First-principles data

At the DFT-PBEsol level, Au3Ag2 in I4/mmm shows a density of states within about 0.4 eV of the Fermi energy of 0.243 states/eV per atom.